{"compound": "GaK4Ni8", "space_group": "C2/m, No. 12", "method": "PBE", "net spin moment [μB/atom]": 0.26}
{"compound": "Be12Mn", "space_group": "I4/mmm", "method": "WC", "net spin moment [μB/atom]": 0.10}
{"compound": "Co2NiPt", "space_group": "Pmmm, No. 47", "method": "PBEsol", "net spin moment [μB/atom]": 1.15}
{"compound": "CrCuGeO4", "space_group": "P6_222, No. 180", "method": "r2SCAN", "net spin moment [μB/atom]": 0.43}
{"compound": "Fe2SiSn", "space_group": "P-6m2, No. 187", "system": "at a pressure of 6 GPa", "method": "PBEsol", "net spin moment [μB/atom]": 0.53}
{"compound": "YMnSb", "space_group": "Pnma", "method": "PBE", "net spin moment [μB/atom]": 0.99}
{"compound": "GdCo5", "space_group": "P6/mmm", "system": "-4.5% uniaxial strain along [0001], other dimensions held", "experimental value": "unstrained GdCo5 (hexagonal, P6/mmm): saturation moment per atom 0.2 μB (0 K)", "method": "LAK", "net spin moment [μB/atom]": 2.53}
{"compound": "Ni", "space_group": "Fm-3m, No. 225", "experimental value": "saturation moment per atom 0.61 μB (fcc, 298 K)", "method": "AM05", "net spin moment [μB/atom]": 0.61}